## monoclinic SrCa$_4$Pt$_2$ in P2$_1$/m
r2SCAN results
mean Bader basin volume V$_{Bader}$ of Sr: 25.9 Å^3
mean Bader basin volume V$_{Bader}$ of Ca: 20.2 Å^3
mean Bader basin volume V$_{Bader}$ of Pt: 52.4 Å^3

## Ta4NiAl in P4/mcc
r2SCAN results
mean Bader basin volume V$_{Bader}$ of Ta: 17.3 Å^3
mean Bader basin volume V$_{Bader}$ of Ni: 14.3 Å^3
mean Bader basin volume V$_{Bader}$ of Al: 13.0 Å^3

## monoclinic LaPd$_9$Au$_3$ in C2/m
r2SCAN results
mean Bader basin volume V$_{Bader}$ of La: 20.7 Å^3
mean Bader basin volume V$_{Bader}$ of Pd: 16.9 Å^3
mean Bader basin volume V$_{Bader}$ of Au: 17.6 Å^3

## tetragonal Na$_2$MgCrH$_6$ in P4/mmm
r2SCAN results
mean Bader basin volume V$_{Bader}$ of Na: 9.2 Å^3
mean Bader basin volume V$_{Bader}$ of Mg: 5.7 Å^3
mean Bader basin volume V$_{Bader}$ of Cr: 13.0 Å^3
mean Bader basin volume V$_{Bader}$ of H: 11.4 Å^3